At the RPBE on rescaled r2SCAN geometries level, cleavage through a sheet of Fe on Ir sites in the (111) plane of Ir (Fm-3m, No. 225) (3.91 Fe atoms/nm² (1 per 4 primitive surface cells), charge-neutral supercell, cleaved between atomic layers 2.22 Å apart) (remark: the same calculation in r2SCAN missed its lab check) shows a segregation energy per Fe atom from the bulk to the relaxed fracture surface (negative for an embrittler) of 0.10 eV and a relative change in relaxed work of separation with respect to the pure crystal of 1.5 %.